[r2SCAN+rVV10] bare Si(100), with buckled dimers (p(2×2)), etch step (*Si)2(*SiBr)SiBr → (*Si)2SiBr2 + *Si (Br moving from its neighbour; once the site has reacted with 1 Br2), 1.18 nm² cell (remark: other bonds change too; the product isn't quite the equation's): zero-point correction to the reaction energy = -0.02 eV